When Nb9Mo7 (space group Pm-3m) is calculated with HSE12, the DOS near E_F (about ±0.4 eV) is 0.628 states/eV per atom.
When a neutral aluminum vacancy (VAl) (site 1 of 2) in orthorhombic Al4GaSe7 (space group Pmn21) (24-atom supercell) is calculated with OFR2 (remark: doubtful: the average over energy may be far from the value at the Fermi level itself, and can even change the other way), the DOS near E_F (about ±0.4 eV) is 0.236 states/eV per atom.